First-principles data

We ran transition-state theory on rev-vdW-DF2//r2SCAN+rVV10 on the reaction O-H* + Ru(EtCp)(NC4H4) → O-Ru(NC4H4)* + EtCpH (Ru(EtCp)(NC4H4) = (ethylcyclopentadienyl)(pyrrolyl)ruthenium) on SiOCH model surface of methylated a-SiO₂ (2.8 Si-CH₃/nm², 1.4 OH/nm²) (1.45 nm² periodic slab, gas held at 10 Pa) (remark: this method missed its lab check on sticking probabilities; a lower path may exist; one patch of a glass that a learned potential made; the slab may have a lower form; with estimated vibrations) and found that its log10 of the rate constant of the reaction from the adsorbed state in s⁻¹ (250 °C) is -10.1.